Simulation summary

| crystal | symmetry | case | theory | remark | result |
|---|---|---|---|---|---|
| an extra Nb atom in amorphous W4N | - | relaxed from the largest voids, mean over sites | PBEsol on r²SCAN geometries | not checked against measurements; a learned potential made the glass | solution energy (against bulk Nb) 0.16 eV |
| theta-Al2O3 | C2/m | Ca migration by the interstitial mechanism, path: the lowest for long-range travel along one line, charge +2 | r2SCAN meta-GGA | a rival form or path lies close; not checked against measurements | migration barrier at a hydrostatic volume change of -1.5% 1.009 eV; migration barrier at a hydrostatic volume change of +1.5% 0.878 eV; migration barrier at +2% biaxial strain in the (001) plane 0.582 eV; migration barrier at -1% strain under uniaxial stress along [100] 1.081 eV; migration barrier at +1% strain under uniaxial stress along [100] 0.807 eV |
| amorphous multicomponent oxide with In, Ga and Zn cations in a mole ratio of 10:1:1 | - | O atom (bonded to 4 In; 3.36 Å from the defect) at interstitial H (charge +1; as a hydroxyl; nearest metals In at 2.4 Å, In at 2.6 Å, In at 2.7 Å, In at 2.8 Å and In at 3.1 Å) | r2SCAN meta-GGA | not checked against measurements; a learned potential made the glass; without the cell's charged background, about 0.2 eV higher per unit of positive charge; with the core hole its sign may differ | initial-state O 1s binding-energy shift (relative to its element's mean in the defect-free film) -0.03 eV; initial-state O 1s binding-energy shift (relative to the same atom without the defect) 0.16 eV |
| HF attack on a SiF3-OSiH3 cluster representing SiO2 with Si–O bond rupture in aqueous medium | - | no explicit water beyond the model, etchant concentration 1 mol·L⁻¹, associative mechanism | ωB97M-V/SMD//B3LYP-D4 | this method missed its lab check | gas-phase electronic part of the Gibbs energy barrier at 25 °C 73.0 kJ/mol; continuum solvation part of the Gibbs energy barrier at 25 °C -3.9 kJ/mol; zero-point part of the Gibbs energy barrier at 25 °C 0.2 kJ/mol; thermal enthalpy part of the Gibbs energy barrier at 25 °C -3.7 kJ/mol; entropic (-TΔS) part of the Gibbs energy barrier at 25 °C 36.5 kJ/mol |